{"formula": "F10TlY3", "sg": "Fm-3m", "xc": "DD-r2SCANH with spin-orbit coupling", "calculated band gap [eV]": 8.7}
{"formula": "barium nitridoborate", "sg": "P2_12_12_1", "xc": "HSE06", "calculated band gap [eV]": 3.6}
{"formula": "CdMg2Te4Zn", "sg": "I-4", "xc": "HSE06", "calculated band gap [eV]": 2.5}
{"formula": "Co3Si", "sg": "Pmmm", "xc": "r²SCAN", "calculated band gap [eV]": 0.0, "experiment": "Co3Si (phase not stated): band gap = 0 eV (metallic, no gap)"}